Computed values

Formula & Symmetry & System & Theory & Remark & Result \\
\hline
gaseous Si(O)(NH2)3 & - & - & ωB97M-V//ωB97X-D3(BJ) & - & ground-state multiplicity 2 \\
reactant complex of the gas-phase reaction Si(CH3)3(NHSi(CH3)3) + Si(NH2)(OSiH3)3 → Si(CH3)3(NHSi(OSiH3)3) + Si(CH3)3(NH2) & - & singlet; second reactant: a molecular model of an amino group on oxide; surface modeled: silicon oxynitride & ωB97M-V//ωB97X-D3(BJ) & not checked against measurements & relative enthalpy at 298 K (vs. separated reactants) -31.4 kJ mol⁻¹ \\
Ga2O3 with an amorphous structure & - & O atom (neighbours Ga at 1.90 Å (which has 4 O), Ga at 1.91 Å (4 O), Ga at 1.96 Å (5 O); 2.48 Å from the defect) at an O vacancy (charge +2; the missing O was bonded to 3 Ga; nearest metals Ga at 2.3 Å, Ga at 2.4 Å, Ga at 2.7 Å, Ga at 3.0 Å and Ga at 3.3 Å) & LAK ΔSCF on r²SCAN geometries & not checked against measurements; a learned potential made the glass; without the cell's charged background, about 0.2 eV higher per unit of positive charge & ΔEB(O 1s) with respect to the pristine-film O average 0.54 eV \\
a-InGaZnO (In:Ga:Zn = 4:2:3) & - & 24 Zn atoms, defect-free, quenched sample 5 & r²SCAN with semicore states & such values missed their lab check; a learned potential made the glass & avg. ⁶⁷Zn QCC magnitude (C_Q, all sites) 21.5 MHz; site-averaged magnitude of the ⁶⁷Zn NMR quadrupolar coupling C_Q (19 sites with 4 O in the first coordination shell) 21.9 MHz; site-averaged magnitude of the ⁶⁷Zn NMR quadrupolar coupling C_Q (5 sites with 5 O in the first coordination shell) 19.8 MHz \\
Al,W-codoped polar orthorhombic Hf0.5Zr0.5O2 (Pca2₁) with 6.25% Al and 3.12% W on the cation sites & - & stress-free, one quasi-random Zr15Hf14Al2WO64 cell & LDA & not checked against measurements & tr(ε∞)/3 5.34 \\
Al on W's site in free-standing monolayer 2H-WSe2 & - & - & HSE06 & such values missed their lab check & (0/+) charge transition level above the VBM -0.01 eV; (0/+) charge transition level below the CBM 2.08 eV; absolute (+1/0) transition level (vacuum level = 0) -5.48 eV; (-/0) charge transition level above the VBM 1.11 eV; (-/0) charge transition level below the CBM 0.97 eV; absolute (0/-1) transition level (vacuum level = 0) -4.37 eV \\
dissociation of adsorbed SiHBr3 into SiBr3* and H* on Si-terminated C54 TiSi2(111) & - & - & harmonic transition-state theory on rev-vdW-DF2 & this method missed its lab check on barriers; no saddle, as the path falls straight to the products & log10(kf/s⁻¹) at 200 °C 13.0; log10(kf/s⁻¹) at 300 °C 13.1; log10(kf/s⁻¹) at 400 °C 13.1; lg(k_rev/s⁻¹) at 300 °C, site-normalised, unit coverages 5.1; log10 of the reaction probability per incident gas molecule at 300 °C -0.4 \\
the bcc W(110) / about 10 Å of melt-quenched Ta2N / bcc W(110) junction & - & mean of 3 small samples, listed from the bottom up, close-packed rows parallel & r²SCAN + Landauer transport & this method missed its lab check on sharp joins of pure metals; a learned potential made the glass; the film is partly ordered & RA 4.07 fΩ m² \\
In-Ga-O in the amorphous phase (In:Ga at. ratio 2:1) & - & In atom (with a share of the trapped electrons; neighbours O at 2.12, 2.18, 2.34 and 2.49 Å; nearest metal In at 2.79 Å; 3.41 Å from the defect) at interstitial H (charge -1; as a hydroxyl; nearest metals Ga at 2.4 Å, In at 2.4 Å, Ga at 2.4 Å, In at 2.7 Å and Ga at 2.7 Å) & r²SCAN ΔSCF & not checked against measurements; a learned potential made the glass; the structure isn't a minimum in HSE06; metals trap two of the electrons, and in HSE06 such forms are almost never as stable as charge +1; without the cell's charged background, about 0.2 eV higher per unit of positive charge & ΔEB(In 3d) with respect to the pristine-film In average -0.18 eV \\
NiAl & Pm-3m & free-standing 4.05 nm thick (110) film, 20 atomic layers, 300 K, current along [1-10] & r²SCAN & not checked against measurements & conductance per unit width in the ballistic limit (Fermi energy shifted by -0.2 eV) 47.3 G₀/nm; conductance per unit width in the ballistic limit (Fermi energy shifted by -0.1 eV) 46.0 G₀/nm; conductance per unit width in the ballistic limit (Fermi energy shifted by +0.1 eV) 46.1 G₀/nm; conductance per unit width in the ballistic limit (Fermi energy shifted by +0.2 eV) 45.6 G₀/nm \\
H adatom on the Si-terminated PtSi(011) surface & - & axes b < a < c, 1.3 H atoms/nm², most stable site & rev-vdW-DF2 & run without spin, though it may be magnetic & lowest of the three vibrational frequencies of H (host atoms fixed) 521 1/cm; middle of the three vibrational frequencies of H (host atoms fixed) 595 1/cm; H vib. freq. (fixed host, max. of 3 modes) 2080 1/cm \\
splitting of Si(OSiH3)2(CH3)–OSiH3 (a cluster mimicking low-k organosilica) at the Si–O bond by H3PO4 under aqueous conditions & - & 3 further explicit waters, etchant at 1 mol/L, associative path & ωB97M-V/C-PCM//B3LYP-D4 & this method missed its lab check; the change with temperature is unreliable & log10 of the per-bond transition state theory rate in s⁻¹ at 80 °C in 1 M etchant -3.1; log10 of the per-bond transition state theory rate in s⁻¹ at 160 °C in 1 M etchant -2.3 \\
bare Cu(111) slab & - & pentakis(dimethylamido)tantalum adsorbed on a full inhibitor layer of acetylacetone (enol) (bound by Hacac → C5H7O2* + ½ H2; 2.7 per nm²), less one molecule per cell,, 1.48 nm² cell & transition-state theory on rev-vdW-DF2//r²SCAN+rVV10 & not checked against measurements; with estimated vibrations & Arrhenius Ea for molecular desorption at 250 °C 0.70 eV; log10 of the rate coefficient for molecular desorption in s⁻¹ at 150 °C 11.3; log10 of the rate coefficient for molecular desorption in s⁻¹ at 250 °C 12.9 \\
RuAl(110) + 12.0 H/nm² (adsorbed on the bare surface) & - & 1.00 nm² cell & r²SCAN+rVV10 & r2SCAN+rVV10's magnetism here may be an artefact & mean Bader charge (added H bonded to 1 Al and 2 Ru) -0.42 e; mean H-Ru bond length (added H bonded to 1 Al and 2 Ru) 1.832 Å; mean H-Al bond length (added H bonded to 1 Al and 2 Ru) 1.949 Å \\
bare Mo(110) & - & reaction MoCl5 → MoCl4* + Cl* at a full inhibitor layer of acetone (bound by acetone → C3H5O* + ½ H2; 4.6 per nm²), 1.54 nm² cell, gas at 10 Pa & transition-state theory on rev-vdW-DF2//r²SCAN+rVV10 & not checked against measurements; each molecule is taken to wait as the bound ion; from a constrained structure, not a true saddle; the adsorbed precursor is ionized, so this holds only at about one per cell; the inhibitors move aside, over an unknown barrier; with estimated vibrations & log10 of the forward rate constant from the adsorbed state (s⁻¹) at 400 °C 7.6 \\
gas-phase MgH(OH) fragmentation yielding MgH and OH & - & - & B2GP-PLYP-D3(BJ)//ωB97X-D3(BJ) & not checked against measurements & energy required to break the bond at T = 0 K 4.73 eV \\
InP & F-43m, cubic & in tension along [111], other stresses relaxed & r²SCAN & - & true tensile stress at 15% strain 12.5 GPa; true tensile stress at 16.4% strain 12.6 GPa; true tensile stress at 17.5% strain 12.5 GPa; true tensile stress at 18.8% strain 12.1 GPa; true tensile stress at 20% strain 11.6 GPa \\
the aqueous conversion of [Fe(C3H4N2)(H2O)5]²⁺ (octahedral, quintet, ligand bound by 1 ring N, protonated at ring N) to [Fe(C3H4N2)(H2O)4]²⁺ (trigonal bipyramidal, quintet, ligand bound by 1 ring N, protonated at ring N) & - & balanced by liquid water; ligand, in any protonation state: imidazole & LC-ωPBE-D3(BJ)/SMD//B3LYP-D4 with no outer waters & not checked against measurements & ΔG°(25 °C) 5.0 kJ mol⁻¹ \\
coherent epitaxial Os film on Ir(111) & - & 2 monolayers & r²SCAN+rVV10 & - & electronic work function (EWF) 5.45 eV; shortest distance between the first layer and substrate Ir atoms 2.68 angstrom; Bader atomic charge averaged over the first layer 0.17 e; magnitude of the topmost atomic layer's Hirshfeld magnetic moment per atom (spin only) 0.00 μB; d-band center of the top layer relative to the Fermi level -1.90 eV \\
TaN & P-6m2, hexagonal & Si impurity, rich limits set by the pure elements or spontaneous vacancies, ignoring other compounds & optB86b-vdW on r²SCAN geometries & not checked against measurements & Ta-rich equilibrium activation enthalpy of interstitial diffusion, with its most stable site as the zero of energy 7.83 eV; N-rich equilibrium activation enthalpy of interstitial diffusion, with its most stable site as the zero of energy 9.96 eV \\
bixbyite In2O3 & - & complex of an In monovacancy and an O monovacancy, charge 0, spin 1/2, on the In site with 6 O at a mean 2.19 Å, about C1 symmetry, nucleus: In with 6 O at 2.05 to 2.28 Å, 2.28 Å from the atom with the most spin & HSE06 & this charge is never the stable one; the sign means little, as η is near 1 & ¹¹⁵In nuclear quadrupole coupling constant 205 MHz; EFG asymmetry (Vxx − Vyy)/Vzz 0.98 \\
2H-MoS2 & P63/mmc, hexagonal & interstitial H atom, 2H polytype, at the measured lattice, charge 0, Cs symmetry, local vibrational mode: the highest of 3, mainly a stretch of S-H & RPBE & - & ω_harm 1944 1/cm \\
the gas-phase reaction HfCp2Cl2 + HOSiH2OSiH2OH → Hf(OSiH2OSiH2OH)CpCl2 + CpH & - & second reactant: a molecular model of a pair of neighbouring silanols; surface modeled: silica & ωB97X-D3(BJ) & - & new Hf–O bond length in the first product 1.93 angstrom; Mayer bond index for the Hf-O bond formed in the first product 1.03; Hirshfeld partial charge on the Hf atom of the first product 0.64 e; length of the newly formed H–C bond in the second product 1.11 angstrom; H–C Mayer bond order in the second product (new bond) 0.92 \\
amorphous InGaZnO4 (cooled at 3 K/ps) & - & O atom (bonded to 1 In, 1 Ga and 1 Zn; to 2 Ga and 1 Zn without the defect; 2.72 Å from the defect) at an O vacancy holding one H (charge +1; as H on metal; the missing O was bonded to 1 In, 1 Ga and 1 Zn; nearest metals In at 1.7 Å, Ga at 2.1 Å, Zn at 2.2 Å, Zn at 2.8 Å and Ga at 3.0 Å) & r²SCAN & such values missed their lab check; a learned potential made the glass & NQCC C_Q for ¹⁷O 5.32 MHz; electric-field-gradient (EFG) asymmetry η 0.24 \\
reaction IrH(PF3)4(g) + 5/2 [AlI3]2(g) + 13 H2(g) → IrAl(s) + 4 AlF3(g) + 4 PH3(g) + 15 HI(g) & - & - & rev-vdW-DF2 & this method missed its lab check, putting depositions too far uphill & electronic energy of reaction 6.96 eV; Gibbs reaction energy at 200 °C, all gases at 1 bar each 0.63 eV; Gibbs reaction energy at 300 °C, all gases at 1 bar each -0.57 eV; Gibbs reaction energy at 400 °C, all gases at 1 bar each -1.72 eV \\
anatase TiO2 with 2 La for Ti and 1 O vacancy in 16 formula units & - & lowest arrangement found, stress-free, space group P1, the ideal anatase cell's axes a ≤ b & PBEsol & not checked against measurements; the anatase cell is partly reconstructed; an anion lies between two sites, so this means little; functionals give different space groups; the cell is polar, so this may be a frozen ferroelectric's response; includes local shifts around the defects & ionic polarization P_ion (nominal charges) 15.3 μC/cm² \\
Ta & Im-3m, cubic & interstitial F atom, most stable site, F next to 6 Ta, F taken from F2 gas & r²SCAN & not checked against measurements & solution energy without ZPE correction -1.86 eV; heat of solution with zero-point correction -1.84 eV \\
a-InGaZnO (In:Ga:Zn = 2:2:1) & - & O atom (bonded to 2 In, 1 Ga and 1 Zn; 3.61 Å from the defect) at interstitial H (charge -1; as H on metal; nearest metals In at 1.9 Å, In at 2.0 Å, Ga at 2.8 Å, Ga at 3.0 Å and In at 3.3 Å) & HSE06 on r²SCAN geometries & such values missed their lab check; a learned potential made the glass; usually not the lowest form at this charge & NQCC C_Q for ¹⁷O -1.97 MHz \\
CoSi2 & Fm-3m, cubic & substrate-free layer, 1.84 nm thick, parallel to the (111) plane, 18 atomic layers, both faces Si-terminated and cut 0.77 Å above the next Co layer, 300 K, current along [10-1], by projection on atomic spheres & r²SCAN & - & ballistic conductance projected onto layer 7 from the top (Si), normalised to the total 1.6 %; ballistic conductance projected onto layer 8 from the top (Co), normalised to the total 12.0 %; ballistic conductance projected onto layer 9 from the top (Si), normalised to the total 1.4 % \\
amorphous SiO2 surface with OH at an areal density of 4.1 nm⁻² & - & Si atom (in a molecule with no bond to the surface; bonded to 3 Cl and Si; one of 2 alike) of intact adsorbed Si2Cl6, coverage 0.69 per nm² & r²SCAN+rVV10 & one small patch, and a learned potential made the glass; the surface is metastable, as it has a lower form & d_min(Si–Cl) 2.02 angstrom; maximum bond distance r_max(Si–Cl) 2.04 angstrom; d_Si-Si 2.33 angstrom; height along the surface normal, measured from the adsorbate-free slab's topmost heavy atom 0.4 angstrom \\
an adatom of Cl on free-standing monolayer PdSe2 (pentagonal) & - & - & rev-vdW-DF2 & such values missed their lab check & (0/+) charge transition level above the VBM -0.19 eV; (0/+) charge transition level below the CBM 1.58 eV; absolute (+1/0) transition level (vacuum level = 0) -5.78 eV; (-/0) charge transition level above the VBM 0.86 eV; (-/0) charge transition level below the CBM 0.53 eV; absolute (0/-1) transition level (vacuum level = 0) -4.74 eV \\
the gas-phase dissociation ZrMeF3⁺ → ZrF3 + CH3⁺ & - & - & ωB97M-V//ωB97X-D3(BJ) & not checked against measurements & dissociation energy D_0 3.15 eV \\